Simulation summary

Within DFT-LDA, NiCo2Pt (space group P4/mmm) is found to have a density of states within about 0.2 eV of the Fermi energy of 1.154 states/eV per atom, a mean Fermi speed of 3.287 10⁵ m/s, a near-E_F spin polarization of -58.93 % and a largest single-site spin moment (m_max) of 1.759 μB.
Within r²SCAN, monoclinic Y2ScNa3O6 (space group No. 12) is found to have a ⟨d_NN⟩ (Na site, 2-fold coordination) of 2.435 angstrom.
Within PET-OMAD-S+D3(BJ) (machine-learned potential), rhombohedral MgIn2Se4 (space group No. 166) is found to have a ΔH_f of -0.7 eV/atom.
Within MACE-MPA-0 (machine-learned potential), AgGaSe2 (space group P-4m2) is found to have an energy relative to the I-42d phase of 31.68 meV atom⁻¹.
orthorhombic In4AsSb3 (space group No. 25) (+1% biaxial strain in the (001) plane) was studied in r²SCAN, where its min. optical phonon freq. at Γ (imag. as negative) equals 41.00 cm^-1.
cubic CdSc3O (space group No. 221) was studied in r2SCAN+rVV10, where its ΔH_f equals -1.6 eV/atom.
K2NiF4-type Ca2SiO4 was studied in PBE0, where its calculated band gap equals 6.9 eV.
Within GGA-PBEsol, MnCoNi3 (space group Cm) is found to have a mean bond length at the Ni site for 12-fold coordination of 2.475 angstrom and a mean bond length at the Co site for 12-fold coordination of 2.475 angstrom.
Ni4SnSiO8 (space group F-43m) was studied in r²SCAN, where its net spin moment equals 0.6 μB per atom.
Cd3ZnSeTe3 (space group R3m) was studied in Stillinger-Weber (force field), where its bulk modulus B_0 equals 49 GPa.
Within r²SCAN, Fe6Al3VSi2 (space group Cmmm) (-0.8% uniaxial strain along [001]) is found to have a density of states within about 0.4 eV of the Fermi energy of 0.695 states/eV per atom, an E_strained − E_unstrained of 0.776 meV atom⁻¹ and a longitudinal stress in uniaxial tension (+) or compression (−) of -2.735 GPa.
Within vdW-DF-C09, AsSeBr (space group P63mc) is found to have a calculated minimum direct band gap of 1.111 eV.
orthorhombic CuIr3 (space group No. 65) was studied in DFT-LDA (remark: doubtful: it includes the strain energy of another functional's geometry), where its ΔH_f equals 0.2 eV/atom.
Within HSEsol, tetragonal AuInS2 (space group No. 115) is found to have a mean atomic volume of 23 Å3/atom.
Within rMS-RPBEl, tetragonal RhAl5 (space group No. 123) is found to have a mean atomic volume of 16 Å3/atom.
Within GGA-PBEsol, tetragonal MgHgSn2As4 (space group No. 82) is found to have an isotropic shear modulus μ (Hill approximation) of 21.97 GPa, an E_Hill of 57.89 GPa, a c11 of 71.63 GPa, a c12 of 44.21 GPa, a c13 of 43.34 GPa and a c33 of 70.54 GPa.
cubic TaNbWMo (space group No. 216) was studied in DFT-LDA, where its density of states within about 0.2 eV of the Fermi energy equals 0.561 states/eV per atom and its mean Fermi speed equals 8.290 10⁵ m/s.
Within GGA-PBEsol, tetragonal VZrTa2Ge2 (space group No. 107) is found to have a min. optical phonon freq. at Γ (imag. as negative) of 100.4 cm^-1.
Within r²SCAN, orthorhombic Cs2InGaH4 (space group No. 38) is found to have a mean atomic volume of 25 Å3/atom.
Within HSE, tetragonal Ba2CdTe2F2 (space group No. 115) (on the lattice of Ba2ZnTe2F2) (remark: without LO-TO splitting) is found to have a highest phonon wavenumber at q = 0 (without LO–TO splitting) of 266 cm^-1.
Within PBE0-1/3, tetragonal MgInAlTe4 (space group No. 82) (+2% uniaxial strain along [100], other dimensions held) is found to have a calculated band gap of 3.4 eV.
Within GGA-PBEsol, orthorhombic NbCuZn (space group No. 63) (remark: without LO-TO splitting) is found to have a highest phonon wavenumber at q = 0 (without LO–TO splitting) of 274 cm^-1.
Within evGW@r2SCAN, monoclinic HfPt2Se5Te (space group No. 8) is found to have a calculated band gap of 1.3 eV.
Within SevenNet-0 (machine-learned potential), trigonal Cd2Sn2SSe3 (space group No. 156) is found to have a mean atomic volume of 32 Å3/atom.